Simulation summary

formula	method	remark	energy change on dissociation at 0 K [eV]
the gas-phase dissociation Sb(vinyl)Cl2⁻ → SbCl2 + C2H3⁻	ωB97M-V//ωB97X-D3(BJ)	not checked against measurements	3.86
gas-phase dissociation SiF2(OSiMe3)⁺ (rearranged) → SiF2⁺ + OSiMe3	ωB97M-V//ωB97X-D3(BJ)	not checked against measurements	8.49